Simulation summary

r2SCAN meta-GGA predicts that Ta2NbSi6 (C222) has a formation energy of -0.48 eV/atom.
PET-OMAD-S+D3(BJ) (machine-learned potential) gives β-Ga2Se3 (Cc) a formation energy of -0.53 eV/atom. Experiment gives Ga2Se3 (phase not stated) a formation enthalpy of -405.85 kJ/mol (298 K).
DFT-LDA gives delta-GaSe (P63mc) (remark: doubtful: it includes the strain energy of another functional's geometry) a formation energy of -0.53 eV/atom. Measurements on GaSe (phase not stated) find a formation enthalpy of -161.2 kJ/mol.
DFT (PBEsol) gives hexagonal Ti6BSi2 (P-62m) a formation energy of -0.71 eV/atom.
MACE-MPA-0+D3(BJ) (machine-learned potential) predicts that a freestanding sheet of Mo2WTe6 has a formation energy of -0.08 eV/atom.
DFT-LDA gives a freestanding sheet of ordered Hf0.5Zr0.5TaSe4 (remark: doubtful: it includes the strain energy of another functional's geometry) a formation energy of -0.97 eV/atom.
PET-MAD-S 1.6+D3(BJ) (machine-learned potential) gives monoclinic Sb3GaSe4Te2 (Cm) a formation energy of -0.29 eV/atom.
PET-MAD-S 1.6 (machine-learned potential) gives monoclinic Mg6SeSTe4 (C2/m) a formation energy of -1.15 eV/atom.
PET-OMat-S+D3(BJ) (machine-learned potential) predicts that monoclinic NbAsP (C2/m) has a formation energy of -0.60 eV/atom.
DFT (PBE) predicts that orthorhombic ordered CdS0.75Te0.25 (Pmm2) has a formation energy of -0.57 eV/atom.
MS2 gives PbGeSi4C4Sn2 (Cm) (remark: doubtful: it includes the strain energy of another functional's geometry) a formation energy of 0.47 eV/atom.
MS2 predicts that orthorhombic ordered AlP0.8Sb0.2 (Imm2) (remark: doubtful: it includes the strain energy of another functional's geometry) has a formation energy of -0.62 eV/atom.
PET-OMat-S (machine-learned potential) predicts that TaSnS4 (P2/m) (remark: doubtful: it includes the strain energy of another functional's geometry) has a formation energy of -0.67 eV/atom.
DFT (PBEsol) gives orthorhombic ordered AlP0.5As0.5 (Pmc21) a formation energy of -0.50 eV/atom.
MACE-MPA-0 (machine-learned potential) gives trigonal TiSTe (P3m1) (remark: doubtful: it includes the strain energy of another functional's geometry) a formation energy of -1.00 eV/atom.
r2SCAN+D3(BJ) predicts that cubic CsKAgInCl6 (F-43m) (remark: doubtful: it includes the strain energy of another functional's geometry) has a formation energy of -1.69 eV/atom.
DFT (PBE) gives AgO (P42/mmc) (remark: doubtful: it includes the strain energy of another functional's geometry) a formation energy of -0.09 eV/atom. Experimentally, Ag2O2 (P21/c) has a formation enthalpy of -5.8 kcal/mol, or -0.0629 eV/atom (298 K).
MACE-MPA-0 (machine-learned potential) gives Ge5Si3C2 (R3m) a formation energy of 0.41 eV/atom.
r2SCAN meta-GGA predicts that trigonal Ga2AlSb3 (P3m1) has a formation energy of -0.24 eV/atom.
PBEsol+D3(BJ) gives orthorhombic Ca3SiO (Imma) (remark: doubtful: it includes the strain energy of another functional's geometry) a formation energy of -1.66 eV/atom.
WC gives monoclinic AlGaO3 (C2/m) a formation energy of -2.55 eV/atom.
PBE+D3(BJ) gives VSSe (P63mc) a formation energy of -0.85 eV/atom.
r2SCAN meta-GGA gives NaLiTi4O8 (F-43m) (remark: doubtful: it includes the strain energy of another functional's geometry) a formation energy of -3.09 eV/atom.
DFT (PBE) predicts that rhombohedral TiCrC2 (R-3m) (remark: doubtful) has a formation energy of -0.40 eV/atom.
rev-vdW-DF2 predicts that a freestanding sheet of monoclinic ordered Sn0.5Ge0.5SSe (Pm) (1 layer thick) has a formation energy of -0.22 eV/atom.
r2SCAN meta-GGA gives Li2KAgF4 (I-4) (remark: doubtful: it includes the strain energy of another functional's geometry) a formation energy of -2.56 eV/atom.
SCAN predicts that orthorhombic In4Al2B2Sb3As5 (Amm2) has a formation energy of -0.06 eV/atom.
r2SCAN meta-GGA gives monoclinic ordered Ga0.25Al0.75As (Pm) a formation energy of -0.58 eV/atom.
PBE+D3(BJ) gives a freestanding sheet of monoclinic TiSn4S10 (C2/m) (1 layer thick) a formation energy of -0.61 eV/atom.
MACE-MPA-0 (machine-learned potential) gives monoclinic ordered In0.375Ga0.625P0.75As0.125Sb0.125 (Cm) a formation energy of -0.28 eV/atom.
PET-OMAD-S (machine-learned potential) gives rhombohedral Ti4PdPt3Sn3Si (R3m) a formation energy of -0.82 eV/atom.
PET-OMAD-S (machine-learned potential) gives rhombohedral Mg12As6BiP (R-3m) a formation energy of -0.39 eV/atom.